{"compound": "BaLaPd2Ga2", "system": "(11-20) film, film thickness ~9 Å", "method": "r2SCAN meta-GGA", "DOS near EF (about ±0.2 eV) [states/eV per atom]": 0.677}
{"compound": "BaFeCoP2", "space_group": "#119", "method": "DFT-LDA", "DOS near EF (about ±0.2 eV) [states/eV per atom]": 0.479}
{"compound": "La2Sc", "system": "(110) film, about 10 Å thick, with cerium in place of the outermost lanthanum", "method": "DFT (PBEsol)", "DOS near EF (about ±0.2 eV) [states/eV per atom]": 3.465, "near-EF spin polarization [%]": 38.58, "largest on-site spin moment [μ_B]": 0.726}
{"compound": "ordered Hf0.8Zr0.2C", "space_group": "#87", "method": "r2SCAN+SOC", "DOS near EF (about ±0.2 eV) [states/eV per atom]": 0.118}
{"compound": "Zr4Ru (110)", "space_group": "#87", "system": "t_film = 11.0 Å", "method": "HSE06 hybrid DFT", "DOS near EF (about ±0.2 eV) [states/eV per atom]": 0.729}
{"compound": "Sc2Zn (100)", "space_group": "#62", "system": "t_film = 9.2 Å", "method": "r2SCAN meta-GGA", "DOS near EF (about ±0.2 eV) [states/eV per atom]": 0.804}
{"compound": "Ru2AlP (100)", "space_group": "#63", "system": "t_film = 6.1 Å", "method": "HSE06 hybrid DFT", "remark": "doubtful", "DOS near EF (about ±0.2 eV) [states/eV per atom]": 0.439}
{"compound": "dipalladium silicide (Pd2Si)", "space_group": "#225", "system": "(110) slab, t_film = 12.0 Å", "method": "DFT (PBEsol)", "DOS near EF (about ±0.2 eV) [states/eV per atom]": 0.338}
{"compound": "epsilon1-Cu3Ge", "space_group": "Pmmn", "system": "(001) surface, 4.5 Å film", "method": "DFT (PBEsol)", "remark": "doubtful", "DOS near EF (about ±0.2 eV) [states/eV per atom]": 0.349}
{"compound": "Y2HfGa2 (100)", "space_group": "#127", "system": "t_film = 18.2 Å", "method": "v2-sregTM", "DOS near EF (about ±0.2 eV) [states/eV per atom]": 1.058}
{"compound": "Pt3Au", "space_group": "#47", "method": "DFT (PBEsol)", "DOS near EF (about ±0.2 eV) [states/eV per atom]": 1.425, "Fermi velocity averaged over the Fermi surface [10⁵ m/s]": 3.083}
{"compound": "Ba2SrReO6 (010)", "space_group": "#12", "system": "t_film = 6.0 Å", "method": "r2SCAN meta-GGA", "remark": "doubtful: the average over energy may be far from the value at the Fermi level itself, and can even change the other way", "DOS near EF (about ±0.2 eV) [states/eV per atom]": 0.563}